r²SCAN gives the C_Ge-Bi_Ge associate in Ge (at the measured lattice, charge 0, C3v symmetry, local vibrational mode: the 2nd highest of 2) (remark: the cell may be too small; less sure, as it changed much with one k-point) a fractional contribution of the defect's carbon atom to the kinetic energy of the mode of 0.65, a maximum kinetic energy distribution (KED) fraction among the 3 germanium atoms 2.05 Å from the defect's carbon of 0.05, a kinetic energy fraction of the mode localized on the 2nd largest contributor of the 3 Ge neighbors at 2.05 Å from the defect C of 0.05, a 3rd highest kinetic energy distribution (KED) fraction among the 3 germanium atoms 2.05 Å from the defect's carbon of 0.05 and an angle of the mode eigenvector to a ⟨111⟩ axis at the defect's carbon atom of 0 °.
r2SCAN molecular dynamics gives the recoil ejection of SiCl3 from the surface of Cl/Si(100) at a coverage of 13.5 nm⁻² (substrate initially bare with p(2×2) buckled dimers) (kick along the outward normal to the group SiCl3 as a whole, which has 1 Si-Si bond to the surface and whose Si lies 1.88 Å below the highest atom, 1.18 nm² cell at 0 K) (remark: this method missed its lab check on differences between elements' cohesive energies; may be off, as the trajectory didn't conserve energy well; the threshold for a recoil of one of its atoms alone could be quite different) a threshold kick energy for the Si to escape as Si₂Cl₅ of 3.36 eV.
PBEsol ΔSCF on r2SCAN+rVV10 geometries gives a surface O atom (bonded to H and 2 Zn; accepting an H bond from O; 0.1 Å above the adsorbate-free surface's top heavy atom; one of 2 alike) beside intact adsorbed HfCp(NMe2)3 on hydroxylated (0001) slab of wurtzite ZnO (bridging OH: 5.6 nm⁻²) (coverage 0.92 per nm²) (remark: its lab check passed, but had no case like this; the slab has an unscreened polarization field; partly dissociated, with a bond stretched by over 18%; the slab's own field lowers the top's lines by roughly 0.2 eV against the substrate's; a bond of the surface opens; less sure, as electrons probably drifted into a level that the hole pulls down) an O 1s core-level binding energy (CLBE, from the surface's pre-adsorption vacuum level, aligned to one measured peak) of 534.53 eV and a XPS chemical shift of O 1s from the substrate component of 1.00 eV.
RPBE//rev-vdW-DF2 gives adsorbed CO on Mo(110) with preadsorbed C at 11.6 atoms/nm² (1.12 nm² cell) (remark: the same calculation in rev-vdW-DF2 missed its lab check on clean surfaces; the surface itself rearranges; the layer rearranges into a lower form than its reference; the search may have missed a lower arrangement of the layer; may include a further rebuilding of the surface) a chemisorption or physisorption energy (negative if bound) of -1.29 eV and a change in adsorption energy relative to the clean surface (positive = weaker binding) of 0.16 eV.
harmonic transition-state theory on r2SCAN+rVV10//rev-vdW-DF2 gives the reaction Rh(Cp)* → Rh(cyclo[CCHCHCHCH])* + H* on Si-terminated MnP-type RhSi(011) (axes b < a < c) precovered with 15.2 Si per nm² (1.58 nm² cell) (remark: the same calculation in rev-vdW-DF2 missed its lab check on clean surfaces' barriers; the surface itself rearranges; an adsorbed state may be short-lived) a log10(k_rev/s⁻¹) at 300 °C, per site at unit coverages of -5.7.
r2SCAN+rVV10 gives ZnO in the NaCl (B1) structure containing 8.33% sodium and 8.33% gallium on the metal sites (stress-free, one quasi-random Zn40Na4Ga4O48 cell) a unit-cell volume per cation site of 19.39 Å3.
transition-state theory on RPBE//r2SCAN+rVV10 predicts that the reaction NH3(g) + CH3* → NH2* + CH4(g) (exchange with a surface group; the molecule's H atom bonds to the surface group's C atom, and the rest of the molecule stays on the surface) at a surface Ga atom on otherwise clean GaN(101̄0) at ε_∥ = +1.5% (a neighbouring N bears H, 1.35 nm² cell) (remark: not checked against measurements) has a log₁₀ of the rate of crossing the barrier from the gas, per free site, in s⁻¹, at p = 1 Torr and T = 700 °C of -1.4, a log₁₀ of the rate of crossing the barrier from the gas, per free site, in s⁻¹, at p = 1 Torr and T = 900 °C of -0.7, a log₁₀ of the rate of crossing the barrier from the gas, per free site, in s⁻¹, at p = 1 Torr and T = 1100 °C of -0.3, a log k (base 10, s⁻¹) referenced to the adsorbed state, T = 700 °C of 5.5, a log k (base 10, s⁻¹) referenced to the adsorbed state, T = 900 °C of 6.8 and a log k (base 10, s⁻¹) referenced to the adsorbed state, T = 1100 °C of 7.7.
binary-encounter-Bethe (BEB) theory on G0W0 levels//ωB97X-D3(BJ) gives gaseous PhCHO (name: benzaldehyde) (remark: not checked against measurements) an electron-impact total ionization cross section (TICS) at 70 eV of 17.0 Å², an electron-impact total ionization cross section (TICS) at 100 eV of 16.7 Å², an electron-impact total ionization cross section (TICS) at 200 eV of 13.4 Å², an electron-impact total ionization cross section (TICS) at 500 eV of 7.94 Å² and an electron-impact total ionization cross section (TICS) at 1000 eV of 4.83 Å².
r²SCAN gives the As_Si–C_Ni pair with C off-center in NiSi (space group #62) (MnP type structure, 96-site supercell, 1.97 Å apart, on lattice sites 2.26 Å apart, sharing no host neighbours, C beside 3 Si and 1 Ni) a shortest carbon-silicon distance of 1.88 Å and a displacement of C from the ideal lattice site of 0.96 Å.
rev-vdW-DF2//r2SCAN+rVV10 gives the reaction La* + Cl* + H2(g) → LaH* + HCl(g) at a top La atom (originally bonded to 8 Cl) on LaCl3(10-10) (1.96 nm² cell) (remark: not checked against measurements) a ΔE of ligand uptake of 2.24 eV.
optB86b-vdW on r2SCAN geometries predicts that a Ti_Os center in Os (space group #194) (remark: not checked against measurements) has an E_sol(Ti) vs. bulk Ti of -1.15 eV.
HISS predicts that the Cl_C-As_Si associate in 4H-SiC (on the hexagonal site of Si and the quasi-cubic site of C, net spin 0 μB at charge +2 and 1 μB at charge +1, in a metastable form at charge +1) (remark: this method missed its lab check) has a trap level E_t − E_v (2+/+) of 2.76 eV and a trap depth E_c − E_t (2+/+) of 0.92 eV.
r²SCAN predicts that an O atom (bonded to 4 Zn; 2.78 Å from the defect) at an O vacancy holding two H (charge 0; as two H on metals; the missing O was bonded to 1 In and 2 Zn; nearest metals Zn at 1.9 Å, In at 2.1 Å, Zn at 2.1 Å, Zn at 2.8 Å and Zn at 3.0 Å) in amorphous In-Ga-Zn oxide (In:Ga:Zn = 5:1:6) (remark: not checked against measurements; a learned potential made the glass; includes a lasting rearrangement of the glass; with the core hole its sign may differ) has an initial-state contribution to the O 1s binding energy shift from the average over O atoms in the defect-free film of -0.09 eV and an initial-state O 1s core-level binding energy shift relative to the same atom in the defect-free structure of -0.16 eV.
rev-vdW-DF2 gives the surface reaction SiF₂_ads → SiF_ads + F_ads on CoSi₂(110), Co/Si termination (remark: this method missed its lab check) a reaction barrier measured from the adsorbed reactant of 0.70 eV and a transition-state energy referenced to the vapour-phase reactant of -1.24 eV.
LAK on r2SCAN geometries gives an O atom (bonded to 1 In and 2 Ga; 2.79 Å from the defect) at interstitial H (charge -1; as H on metal; nearest metals Ga at 1.7 Å, In at 1.9 Å, Ga at 3.1 Å, Ga at 3.2 Å and In at 3.2 Å) in amorphous In-Ga oxide (In:Ga = 1:2) (remark: such values missed their lab check; a learned potential made the glass; usually not the lowest form at this charge; includes a lasting rearrangement of the glass) a ¹⁷O quadrupole coupling constant (C_Q) of 5.26 MHz.
r2SCAN+rVV10 predicts that Ga-doped wurtzite Zn₀.₆₇Mg₀.₃₃O with Ga on 4.17% of cation sites and charge-compensating vacancies on 2.08% of cation sites (stress-free, one quasi-random Zn29Mg16Ga2O48 cell) (remark: not checked against measurements) has a kt² of 14.4 %.
r2SCAN-D4/SMD//B3LYP-D4 gives the breaking of the Al-Sb bond in a cluster model of AlSb, Al(OH)₂(H₂O)-SbH₂, on reaction with H₃PO₄ in the aqueous phase (3 further explicit waters, etchant at 1 mol/L, a path on which the metal first binds the new group) (remark: this method missed its lab check; includes the metal's uptake of water; the metal may hold too few waters) a ΔG(isolated reactants → transition state 2) for cleavage of the Al–Sb bond at 25 °C of -25.5 kJ mol⁻¹, a Gibbs energy of the second intermediate relative to the separated reactants (with the bond broken and a new group other than water on the metal, 25 °C) of -61.9 kJ/mol and a ΔG(separated reactants → H-transfer TS3) at 25 °C of -66.8 kJ mol⁻¹.
r²SCAN predicts that an As_Ga center in CuAu-I ordered In₀.₅Ga₀.₅As (space group #115) (net spin 0 μB at charge +2 and 1 μB at charge +1) (remark: this method missed its lab check) has a trap level E_t − E_v (2+/+) of 0.01 eV and a trap depth E_c − E_t (2+/+) of 0.29 eV.
PBEsol ΔSCF on r2SCAN+rVV10 geometries predicts that a C atom (bonded to 3 H and C; one of 3 alike) of intact adsorbed (2,4-dimethylpentadienyl)(ethylcyclopentadienyl)ruthenium on dehydrated a-SiO₂ surface carrying free OH groups (1.4 per nm²) alongside strained, exposed Si atoms (coverage 0.69 per nm²) (remark: not checked against measurements; one small patch, and a learned potential made the glass; the surface is metastable, as it has a lower form) has a core-level C 1s binding-energy shift (relative to C bonded to 3 H and C in gaseous Ru(EtCp)(dmpd), C-C 1.50 Å) of 0.98 eV.
r2SCAN with HSE06 band edges gives an Auᵢ center in InN (remark: a lower state may be missing; a further charge may be stable; this method missed its lab check) a highest stable charge state of 1 e and a lower limit of the stable charge states of 0.00 e.
r2SCAN+rVV10 with HSE06 band edges gives an Agᵢ center in galena (PbS) (remark: a lower state may be missing; this method missed its lab check) a highest stable charge state of 1 e and a lower limit of the stable charge states of 0.00 e.
RPBE//rev-vdW-DF2 predicts that the reaction Ti(N(CH3)2)* + H* → Ti* + HN(CH3)2* on Si/Ti-terminated Ti5Si3(0001) (remark: this method puts whole depositions too far uphill; the program warned about an electronic state) has an energy of reaction with all species adsorbed separately of 1.18 eV.
r2SCAN on HSE06 geometries gives the B_Mg-B_Mg associate in MgO (charge -1, spin 1/2, about C2v symmetry, nucleus: O with 1 B at 1.44 Å and 4 Mg at 1.97 to 2.23 Å, 1.44 Å from the atom with the most spin, mean of 2 alike) (remark: in a test radical the isotropic part was over 25% off the all-electron value) a Fermi contact hyperfine coupling a_iso of ¹⁷O of -8.28 MHz and an anisotropic part b of the ¹⁷O hyperfine interaction (A∥ = a_iso + 2b) of -6.89 MHz.
harmonic transition-state theory on RPBE//rev-vdW-DF2 gives the reaction CH3C(CH2)NCHCHNC(CH3)CH3* → CH3C(CH3)NCHCHN* + CH3CCH2* on Al-terminated NiAl(100) (remark: the barrier may be too low, as DFT didn't follow the whole path) a log10 of the forward rate constant in s⁻¹ at 200 °C of 6.8, a log10 of the forward rate constant in s⁻¹ at 300 °C of 8.0, a log10 of the forward rate constant in s⁻¹ at 400 °C of 8.9 and a log10(k_rev/s⁻¹) at 300 °C, per site at unit coverages of 4.1.
transition-state theory on RPBE with PBEsol's prefactor predicts that isolated Ni(ads) on biaxially strained Ti(0001) (ε = −1.5%, compressive) (remark: not checked against measurements; only a scale, as the barrier is under 3 kT) has an adatom hop rate per path along the easy diffusion direction at 400 °C of 1.9e+11 s⁻¹.
DD-PBE0 on HSE06 geometries gives Nb on Hf's site next to a vacancy of O in monoclinic HfO2 (space group P21/c) (charge -2, spin 1/2, on the O site with 4 Hf at a mean 2.20 Å, about C1 symmetry, nucleus: Nb with 6 O at 2.08 to 2.36 Å, part of the defect and with the most spin) (remark: transition-metal guests' couplings missed their lab check; the orbital term is left out, and may be large) an anisotropic hyperfine constant b of ⁹³Nb (A∥ = a + 2b) of -70.7 MHz.
r2SCAN+rVV10 predicts that a single Ir adatom at a type-A step edge (square microfacet) of Hf(0001) (remark: this method missed its lab check on barriers; the program warned about an electronic state; the slab's magnetism may be an artefact) has a hopping barrier for interlayer transport down the step, measured from the upper-edge site of 0.831 eV and an activation energy for step descent via the exchange mechanism, starting at the upper edge of 0.677 eV.
G0W0@ωB97X-D3(BJ)//ωB97X-D3(BJ) predicts that gaseous GaCl3(CO) (name: carbonyltrichlorogallium) (remark: not checked against measurements) has an electron binding energy of occupied level 8, numbered downward from the highest with degenerate levels taken together of 21.3 eV, an electron binding energy of occupied level 9, numbered downward from the highest with degenerate levels taken together of 24.7 eV, an electron binding energy of occupied level 10, numbered downward from the highest with degenerate levels taken together of 25.5 eV, an electron binding energy of occupied level 11, numbered downward from the highest with degenerate levels taken together of 28.0 eV, an electron binding energy of occupied level 12, numbered downward from the highest with degenerate levels taken together of 28.1 eV and an electron binding energy of occupied level 13, numbered downward from the highest with degenerate levels taken together of 37.7 eV.
HSE06 predicts that an added P atom (bonded to 2 Si at 2.24 to 2.25 Å with an angle of 109°; 0.8 Å into the Si from the interface) at a Si dangling bond (backed by two Si and one O) with P in place of the Si (charge -1; spin moment 1 μB; 0.8 Å into the Si from the interface) in a stack of Al₂O₃ layer on the (001) surface of silicon (remark: one small model of the interface; includes a wider rearrangement of the stack) has a ground-state P partial charge from intrinsic atomic orbitals of -0.13 e.
ωB97X-D3(BJ) predicts that the transition state for the oxidative addition reaction Mo(CH₂CHCHCH₂)₂ + CH₄ → MoH(CH₂CHCHCH₂)₂(CH₃) in the gas phase (singlet path, step 2 of 2) has an imag. freq. (abs. value) of 745 cm^-1 and a sum of Hirshfeld atomic charges Σq over the fragment from reactant 1 of 0.06 e.
CCSD(T)//ωB97X-D3(BJ) predicts that the gas-phase dissociative ionization e⁻ + CuCl(NMe3) → CuCl + NMe3⁺ + 2 e⁻ (remark: not checked against measurements) has a reaction threshold energy from thermochemistry at 0 K of 10.02 eV.
rev-vdW-DF2 gives WOCl3 adsorbed on Si-terminated tetragonal WSi2(112) precovered with 12.1 O per nm² (1.24 nm² cell) (remark: the surface itself rearranges; the layer rearranges into a higher form than its reference, and a lower one may exist; an adsorbed state may be short-lived; may include a further rebuilding of the surface) a nearest surface Si distance from adsorbate W of 2.50 Å, a shortest W(adsorbate)–W(surface) bond length of 2.97 Å, a nearest surface Si distance from adsorbate Cl of 2.11 Å, a nearest surface Si distance from adsorbate O of 1.72 Å, a nearest surface W distance from adsorbate O of 2.16 Å and a longest W–Cl bond in the adsorbed species of 2.86 Å.